| compound | system | theory | remark | stable charge with the Fermi level at the VBM of monoclinic HfO2 [e] | stable charge with the Fermi level at the CBM of monoclinic HfO2 [e] |
|---|---|---|---|---|---|
| O vacancy near the interface of monoclinic-phase HfO2(001) on an amorphous SiO2 layer | interface 1 + 3.4 Å into m-HfO2, 3 hafnium neighbours | r2SCAN meta-GGA | one site in one model; shallow levels aren't counted; the defect moves or rebonds away from this site | 2 | -2 |